Calculated properties

La2FeIrO6 (P21/c), start: r²SCAN by G₀W₀@r2SCAN -> band gap by G0W0 from r2SCAN 1.61 eV, least direct gap within one spin by G0W0 from r2SCAN 1.66 eV, splitting of the conduction edge between the spins by G0W0 from r2SCAN 0.00 eV, splitting of the valence edge between the spins by G0W0 from r2SCAN 0.00 eV
La₂FeRhO₆ (P2₁/c), start: r²SCAN by G₀W₀@r2SCAN -> band gap by G0W0 from r2SCAN 1.98 eV, least direct gap within one spin by G0W0 from r2SCAN 2.07 eV, splitting of the conduction edge between the spins by G0W0 from r2SCAN 0.00 eV, splitting of the valence edge between the spins by G0W0 from r2SCAN 0.00 eV
RbFeSiO4 (P63), start: r²SCAN by G₀W₀@r2SCAN -> band gap by G0W0 from r2SCAN 5.27 eV, least direct gap within one spin by G0W0 from r2SCAN 5.30 eV, splitting of the conduction edge between the spins by G0W0 from r2SCAN 0.00 eV, splitting of the valence edge between the spins by G0W0 from r2SCAN 0.00 eV
Ni₂Sn₃O₈ (R3̄m), start: r²SCAN by G₀W₀@r2SCAN -> band gap by G0W0 from r2SCAN 3.83 eV, least direct gap within one spin by G0W0 from r2SCAN 3.87 eV, splitting of the conduction edge between the spins by G0W0 from r2SCAN 0.00 eV, splitting of the valence edge between the spins by G0W0 from r2SCAN 0.00 eV